Calculated properties

[DFT-r2SCAN] MgRhCuAu [F-43m, #216]: ⟨q_Bader⟩(Mg) = 1.61 e, ⟨q_Bader⟩(Rh) = -0.74 e, ⟨q_Bader⟩(Cu) = 0.16 e, ⟨q_Bader⟩(Au) = -1.03 e
[DFT-r2SCAN] Ba8Ag5Au [I-4, #82]: ⟨q_Bader⟩(Ba) = 1.08 e, ⟨q_Bader⟩(Ag) = -1.41 e, ⟨q_Bader⟩(Au) = -1.62 e
[r2SCAN+U+rVV10] CrI2·2H2O [C2/m, #12]: ⟨q_Bader⟩(Cr) = 1.35 e, ⟨q_Bader⟩(O) = -1.27 e, ⟨q_Bader⟩(H) = 0.61 e, ⟨q_Bader⟩(I) = -0.64 e
[DFT-r2SCAN] BaScPt2Ga2 [P-3m1, #164]: ⟨q_Bader⟩(Ba) = 1.30 e, ⟨q_Bader⟩(Sc) = 1.65 e, ⟨q_Bader⟩(Pt) = -1.59 e, ⟨q_Bader⟩(Ga) = 0.11 e
[DFT-r2SCAN] TaFe3B2 [P6/mmm, #191]: ⟨q_Bader⟩(Ta) = 1.46 e, ⟨q_Bader⟩(Fe) = 0.02 e, ⟨q_Bader⟩(B) = -0.76 e
[DFT-r2SCAN] EuPdAt4O12 [C2]: ⟨q_Bader⟩(Eu) = 1.88 e, ⟨q_Bader⟩(Pd) = 0.96 e, ⟨q_Bader⟩(At) = 2.68 e, ⟨q_Bader⟩(O) = -1.13 e
[DFT-r2SCAN] BaZnMo2O8 [P-3m1, #164]: ⟨q_Bader⟩(Ba) = 1.68 e, ⟨q_Bader⟩(Zn) = 1.49 e, ⟨q_Bader⟩(Mo) = 2.71 e, ⟨q_Bader⟩(O) = -1.07 e
[DFT-r2SCAN] Ti5VC5 [C2/m, #12]: ⟨q_Bader⟩(Ti) = 1.54 e, ⟨q_Bader⟩(V) = 1.63 e, ⟨q_Bader⟩(C) = -1.87 e
[DFT-r2SCAN] Cu2Au8Al [C2/m, #12]: ⟨q_Bader⟩(Cu) = 0.40 e, ⟨q_Bader⟩(Au) = -0.33 e, ⟨q_Bader⟩(Al) = 1.81 e
[DFT-r2SCAN] BaCa4Mg5 [P4/mmm]: ⟨q_Bader⟩(Ba) = 0.87 e, ⟨q_Bader⟩(Ca) = 1.20 e, ⟨q_Bader⟩(Mg) = -1.13 e
[r2SCAN+rVV10] CsK2LaBr6 [R3, #146]: ⟨q_Bader⟩(Cs) = 0.86 e, ⟨q_Bader⟩(K) = 0.85 e, ⟨q_Bader⟩(La) = 2.03 e, ⟨q_Bader⟩(Br) = -0.76 e
[r2SCAN+rVV10] Sr2AgSb2 [C2/m, #12]: ⟨q_Bader⟩(Sr) = 1.41 e, ⟨q_Bader⟩(Ag) = -0.45 e, ⟨q_Bader⟩(Sb) = -1.19 e